First-principles data

[TaO(C₆H₄NO₂)(OH)₃]- (solvent: water) (octahedral, singlet, ligand bound by 1 carboxyl O and 1 ring N; ligand, in any protonation state: picolinate) was studied in B3LYP-D4/C-PCM with 12 explicit outer waters, where its mean bond length from Ta to the ligand's carboxyl O equals 2.107 Å, its mean bond length from Ta to the ligand's ring N equals 2.431 Å, its mean bond length from Ta to oxo equals 1.807 Å, its mean bond length from Ta to hydroxide equals 1.994 Å, its number of hydrogen bonds donated to the outer waters equals 3 and its number of hydrogen bonds accepted from the outer waters equals 6.